Calculated properties

Crystal; Case; Theory; As–Se nearest-neighbour bond length for charge +3 [Å]; As–Se nearest-neighbour bond length for charge +2 [Å]; As–Se nearest-neighbour bond length for charge 0 [Å]; As–Se nearest-neighbour bond length for charge -1 [Å]
2H-MoSe2; As_i; DD-RSH-CAM; 2.57; 2.57; 2.18; 2.17